DFT results

tetragonal HfZr3S8 (space group #121) | AM05 | calculated band gap: 0.83 eV